ordered In0.75Al0.25N (space group Pm, #6), (100) in-plane biaxial strain of -1.5% / PBE0@PBE / calculated minimum direct band gap 1.980 eV